{"compound": "S-site Cr in free-standing 2H-WS₂ single layer", "method": "rev-vdW-DF2", "remark": "not checked against measurements", "E_form (neutral, ref. bcc Cr and α-S) [eV]": 4.58}
{"compound": "Se-site B in free-standing 2H-MoSe₂ single layer", "method": "r2SCAN+rVV10", "remark": "not checked against measurements", "formation energy when neutral (from α-B and solid Se) [eV]": 3.44}
{"compound": "free-standing 1T-PtSe₂ monolayer with P at the Se site", "method": "r2SCAN+rVV10", "remark": "not checked against measurements", "formation energy when neutral (from black P and solid Se) [eV]": 0.92}
{"compound": "free-standing 1T-HfS₂ monolayer with Cu at the Hf site", "method": "rev-vdW-DF2", "remark": "a lower bound, as the guest's own compounds aren't counted; not checked against measurements", "formation energy of the neutral defect, Hf-rich, relative to face-centred cubic Cu [eV]": 6.51, "formation energy of the neutral defect, S-rich, relative to face-centred cubic Cu [eV]": 1.79}
{"compound": "interstitial Fe inside the layer in free-standing monolayer 2H-WSe2", "method": "HSE06", "remark": "the same atoms are lower as another defect; a hybrid suits the metal reservoir poorly; not checked against measurements", "E^f[D^0] with bcc Fe as the Fe reservoir [eV]": 3.94}
{"compound": "substrate-free 1L black phosphorus (phosphorene) with one adsorbed Na atom", "method": "rev-vdW-DF2", "remark": "depends on the cell's size; not checked against measurements", "E^f[D^0] with bcc Na as the Na reservoir [eV]": -0.50}
{"compound": "free-standing 1T-SnSe₂ monolayer with H at the Se site", "method": "rev-vdW-DF2", "remark": "depends on the cell's size; a lower bound, as the guest's own compounds aren't counted; not checked against measurements", "formation energy in charge state 0, Sn-rich conditions, with H in equilibrium with H₂ gas [eV]": 0.86, "formation energy in charge state 0, Se-rich conditions, with H in equilibrium with H₂ gas [eV]": 1.26}
{"compound": "fluorine adatom on free-standing monolayer hexagonal BN", "method": "HSE06", "remark": "not checked against measurements", "neutral defect formation energy referenced to F₂ gas [eV]": -0.33}
{"compound": "complex of Nb_Mo and a nearby H adatom in unsupported monolayer 2H-MoS₂", "method": "rev-vdW-DF2", "remark": "the same atoms are lower as another defect; not checked against measurements", "formation energy when neutral (from bcc Nb, H2 gas and bcc Mo) [eV]": -0.09}
{"compound": "substrate-free 1L 2H-MoTe₂ containing an intralayer Ti interstitial", "method": "HSE06", "remark": "not checked against measurements", "charge-neutral formation energy, hcp Ti reference [eV]": 0.28}
{"compound": "Ge on Sn's site beside a vacancy of S in free-standing monolayer 1T-SnS2", "method": "HSE06", "remark": "a lower bound, as the guest's own compounds aren't counted; not checked against measurements", "formation energy of the neutral defect under Sn-rich conditions, with μ_Ge referenced to diamond-structure Ge [eV]": 1.60, "formation energy of the neutral defect under S-rich conditions, with μ_Ge referenced to diamond-structure Ge [eV]": 0.92}
{"compound": "an adatom of S on free-standing monolayer SnS (puckered)", "method": "rev-vdW-DF2", "remark": "not checked against measurements", "charge-neutral formation energy, α-S reference [eV]": 0.50, "E_f (q = 0, Sn-rich) [eV]": 1.34, "E_f (q = 0, S-rich) [eV]": 0.50}
{"compound": "free-standing 1T-PtS₂ monolayer with O at the S site", "method": "HSE06", "remark": "a hybrid suits the metal reservoir poorly; not checked against measurements", "ΔHf of the neutral defect from O₂ gas and α-S [eV]": 0.41}
{"compound": "free-standing pentagonal PdS₂ ML with N on one S site", "method": "HSE06", "remark": "a hybrid suits the metal reservoir poorly; not checked against measurements", "ΔHf of the neutral defect from N₂ gas and α-S [eV]": 2.38}